1. Ta dissolved interstitially in low-k organosilicate glass (SiCOH) with two CH3 groups for every three Si, charge 0, mean over cells: HSE06 on r²SCAN geometries (remark: not checked against measurements; the glass is a bond-switching model; charge or spin leaves the guest in some cells; a saddle is unconfirmed; a lower path may be missing; an electronic state is unsure) barrier to migrate 10 Å from its lowest site 5.76 eV
2. amorphous indium-gallium oxide (1:2 In:Ga), Ga atom (bonded to 4 O; 3.16 Å from the defect) at interstitial H (charge +1; as a hydroxyl; nearest metals In at 2.5 Å, In at 2.5 Å, In at 2.7 Å, Ga at 2.7 Å and Ga at 2.7 Å): LAK on r²SCAN geometries (remark: such values missed their lab check; a learned potential made the glass) quadrupole coupling C_Q of ⁷¹Ga 10.4 MHz
3. clean Rh(111) single-crystal surface, ordered monolayer of the phosphonic acid C8H19O3P (R-PO(OH)2 → RPO3* + H2, R = octyl), 3.22 molecules per nm², 1 per cell: r²SCAN+rVV10 on rev-vdW-DF2 geometries (remark: this kind of calculation missed its lab check; such changes were mostly too negative) change in work function on coating -0.69 eV
4. amorphous oxide with a metal composition of In:Ga:Zn = 1:4:1, O atom (neighbours Ga at 1.95 Å (which has 5 O), Ga at 2.10 Å (5 O), In at 2.14 Å (5 O), In at 2.17 Å (6 O); 2.45 Å from the defect) at an O vacancy (charge 0; the missing O was bonded to 1 In, 2 Ga and 1 Zn; nearest metals Ga at 1.5 Å, Zn at 1.7 Å, Ga at 2.3 Å, In at 2.3 Å and Ga at 3.5 Å): LAK on r²SCAN geometries (remark: such values missed their lab check; a learned potential made the glass) quadrupole coupling C_Q of ¹⁷O -2.12 MHz, field-gradient asymmetry η 0.52